Computed values

We ran HSE on In4Pb3GeTe4 (Cm) (remark: doubtful: it includes the strain energy of another functional's geometry) and found that its energy of formation is -0.18 eV per atom.